r2SCAN on r2SCAN+rVV10 geometries gives a vacuum-separated Hf0.5Zr0.5O2 (101) slab containing 6 cation planes and constructed from the tetragonal structure (space group P42/nmc) (indexed on a 3.6 × 3.6 × 5.2 Å cell, Hf and Zr in alternate planes, with 2 H2O taken up on each face, doped with 1 Sr for Hf and 1 O vacancy per 45 Å² cell, dopants in the middle layers) (remark: not checked against measurements) an energy to dissolve NaCl-structure SrO in the host and precipitate monoclinic HfO2 of -0.030 eV per Sr.